At the LAK level, In2GaTe3 (Immm) shows a density of states within about 0.2 eV of the Fermi level of 0.366 states/eV per atom.

According to PBE, GeHf2Si3Zr2 (Pm) has a density of states within about 0.2 eV of the Fermi level of 0.263 states/eV per atom.

At the AM05 level, Zr2TaNb2N5 (R3m) shows a density of states within about 0.2 eV of the Fermi level of 0.413 states/eV per atom.

When AsMn (P63/mmc) is measured, the ordered moment is 3.4 μB (NiAs type, for Mn). According to PBE, NiAs-type AsMn has a density of states within about 0.2 eV of the Fermi level of 0.677 states/eV per atom, a mean Fermi velocity of 3.479 10⁵ m/s, a spin polarisation near the Fermi level of -20.92 % and a largest spin moment on one atom of 2.964 μB.

At the LAK level, GaIn3P4 (Pmmm) shows a density of states within about 0.2 eV of the Fermi level of 0.333 states/eV per atom.

At the revPBE level, rutile NbO2 shows a density of states within about 0.2 eV of the Fermi level of 0.537 states/eV per atom.

According to RPBE, AuGa2Pb2 (Aea2) has a density of states within about 0.2 eV of the Fermi level of 0.476 states/eV per atom.

According to PBE, AuNiSi4 (P4/mmm) (P = 6 GPa) (remark: doubtful) has a density of states within about 0.2 eV of the Fermi level of 0.364 states/eV per atom.

At the vdW-DF level, Ru2Ni (P4/nmm) (+2% biaxial strain in the (100) plane, other dimensions held) shows a density of states within about 0.2 eV of the Fermi level of 1.366 states/eV per atom.

According to LDA, CrN3Ta2 (P-6m2) (P = 4 GPa) has a density of states within about 0.2 eV of the Fermi level of 0.447 states/eV per atom.

According to PBEsol, Zn2SSe (R-3m) has a density of states within about 0.2 eV of the Fermi level of 0.208 states/eV per atom.

According to r2SCAN+rVV10, N2Se2VW (P4/mmm) ((001) biaxial strain, ε = +1.5%) (remark: doubtful: the average over energy may be far from the value at the Fermi level itself, and can even change the other way) has a density of states within about 0.2 eV of the Fermi level of 0.396 states/eV per atom and a spin polarisation near the Fermi level of 6.88 %.

At the r2SCAN level, CGe2Si3 (P3m1) ((0001) biaxial strain, ε = -4.5%) shows a density of states within about 0.2 eV of the Fermi level of 0.223 states/eV per atom.

According to SCAN, hcp Pb (P63/mmc) has a density of states within about 0.2 eV of the Fermi level of 0.559 states/eV per atom.

At the r2SCAN level, SiYb (Cmcm) (remark: doubtful: two programs disagree under PBEsol) shows a density of states within about 0.2 eV of the Fermi level of 0.324 states/eV per atom and a mean Fermi velocity of 3.858 10⁵ m/s.

According to PBEsol, GeNi3Pd3Si2 (Pm) (uniaxial ε_[100] = +3%, ε⊥ = 0) has a density of states within about 0.2 eV of the Fermi level of 0.255 states/eV per atom, an energy relative to the unstrained cell of 8.919 meV/atom and a uniaxial stress, positive in tension of 7.157 GPa.

According to r2SCAN+rVV10, GeRu6Si (P4/mmm) has a density of states within about 0.2 eV of the Fermi level of 1.123 states/eV per atom, a spin polarisation near the Fermi level of -14.40 % and a largest spin moment on one atom of 1.030 μB.

At the r2SCAN level, Ga4N3Sb (P3m1) (at 2 GPa) shows a density of states within about 0.2 eV of the Fermi level of 0.133 states/eV per atom.

According to PBE, AuAg (P-6m2) (remark: doubtful) has a density of states within about 0.2 eV of the Fermi level of 0.304 states/eV per atom.

At the LAK level, CoIrSi4 (R-3m) shows a density of states within about 0.2 eV of the Fermi level of 0.290 states/eV per atom.

At the LDA level, SbTaP2I2 (P-6m2) (at 2 GPa) shows a density of states within about 0.2 eV of the Fermi level of 0.403 states/eV per atom.

According to r2SCAN, Ag (Fm-3m) has a density of states within about 0.2 eV of the Fermi level of 0.251 states/eV per atom and a mean Fermi velocity of 14.92 10⁵ m/s.

According to PBE, HfTiMo2 (P2/m) (at 3 GPa) has a density of states within about 0.2 eV of the Fermi level of 1.096 states/eV per atom.

At the PBEsol level, C2WZr (P-6m2) shows a density of states within about 0.2 eV of the Fermi level of 0.643 states/eV per atom and a mean Fermi velocity of 3.106 10⁵ m/s.

At the PBE level, Fe2LaP2 (I4/mmm) ((001) biaxial strain, ε = +0.8%) shows a density of states within about 0.2 eV of the Fermi level of 0.710 states/eV per atom, an energy relative to the unstrained cell of 1.330 meV/atom and a mean in-plane stress, positive in tension of 1.835 GPa.

At the PBE+SOC level, fluorite-type PtSn2 (Fm-3m) (under biaxial strain of -2.4% in the (001) plane, other dimensions fixed) shows a density of states within about 0.2 eV of the Fermi level of 0.327 states/eV per atom and a mean Fermi velocity of 8.359 10⁵ m/s.

According to LAK, Zr2TiPtSi4 (Pm) (-3% biaxial strain in the (001) plane, other dimensions held) (remark: doubtful: the average over energy may be far from the value at the Fermi level itself, and can even change the other way) has a density of states within about 0.2 eV of the Fermi level of 0.377 states/eV per atom.

At the LDA level, Fe2SSe (P4mm) (remark: doubtful) shows a density of states within about 0.2 eV of the Fermi level of 0.615 states/eV per atom, a mean Fermi velocity of 2.875 10⁵ m/s, a shear modulus (Hill average) of 26.30 GPa, a Young's modulus (Hill average) of 66.97 GPa, an elastic constant C11 of 147.5 GPa and an elastic constant C12 of 79.51 GPa.

According to PW91, AsSc (Fm-3m) (lattice fixed to that of HoAs) has a density of states within about 0.2 eV of the Fermi level of 0.129 states/eV per atom.

At the BLYP level, Co2GePd2Si (P-6m2) (remark: not the ground state) shows a density of states within about 0.2 eV of the Fermi level of 0.765 states/eV per atom, a spin polarisation near the Fermi level of -26.39 % and a largest spin moment on one atom of 0.780 μB.

According to PBEsol, PbTi3 (P63/mmc) ((0001) biaxial strain, ε = +1.2%) has a density of states within about 0.2 eV of the Fermi level of 1.162 states/eV per atom, an energy relative to the unstrained cell of 2.887 meV/atom and a mean in-plane stress, positive in tension of 2.379 GPa.

According to PBEsol, SiV (Amm2) (uniaxially strained by +0.5% along [001]) has a density of states within about 0.2 eV of the Fermi level of 0.555 states/eV per atom and a mean Fermi velocity of 4.455 10⁵ m/s.